{"formula": "BaSrMgH6", "sg": "P3m1", "xc": "r2SCAN+D3(BJ)", "cell volume per atom [A^3/atom]": 12.9}